Calculated properties

Crystal & System & Theory & Remark & Result \\
\hline
gas-phase reaction [NbBr5]2 → 2 NbBr5 & - & a collision-limit estimate on ωB97M-V//PBE0-D3(BJ) & not checked against measurements; at the collision or kT/h limit & common logarithm of an upper bound on the high-pressure-limit rate constant in s⁻¹ at 200 °C 13.0 \\
antipolar orthorhombic (Pbca) HfO2 & clamped to the polar phase's (011) plane at +3% biaxial strain, in its own lowest orientation & LDA & not checked against measurements & energy referenced to the polar Pca21 film -2.3 meV per formula unit \\